| Compound | Space group | Case | Method | Remark | Result |
|---|---|---|---|---|---|
| BeSeO₄ | I4̄ | - | MACE-MPA-0 (machine-learned potential) | - | volume 13.6 Å³ per atom |
| SrPdGa₃ | Cmcm | uniaxially strained by +3% along [100] | DFT (r2SCAN) | - | density of states within about 0.2 eV of the Fermi level 0.275 states/eV per atom; energy relative to the unstrained cell 4.642 meV/atom; uniaxial stress, positive in tension 2.377 GPa |
| AlLi | P6̄m2 | - | PET-MAD-S 1.6 (machine-learned potential) | without LO-TO splitting | highest zone-center phonon 422 cm⁻¹ |
| TaNbN | P3m1 | uniaxially strained by +1% along [0001] | DFT (PBEsol) | - | volume 13.4 Å³ per atom |